Simulation summary

At the r²SCAN level, Ba6La2Al4O15 [No. 13] shows an average Ba Bader charge of 1.57 e, an average La Bader charge of 2.10 e, an average Al Bader charge of 2.54 e and an average O Bader charge of -1.58 e.